[ωB97M-V//r2SCAN+rVV10] SnF4(001), reaction Sn* + 4 F* + 3 Si(CH3)3(OCH3)(g) → Sn vacancy + SnF(OCH3)3(g) + 3 SiF(CH3)3(g) at a top Sn atom (originally bonded to 6 F), 1.65 nm² cell (remark: r2SCAN+rVV10 missed its lab check on which materials etch): overall ΔE per removed atom = 3.54 eV
[ωB97M-V//r2SCAN+rVV10] LaF3(0001) slab, reaction La* + 3 F* + 2 NH3(g) → La vacancy + LaF(NH2)2(g) + 2 HF(g) at a top La atom (originally bonded to 9 F), 1.33 nm^2 surface supercell (remark: r2SCAN+rVV10 missed its lab check on which materials etch): overall ΔE per removed atom = 9.58 eV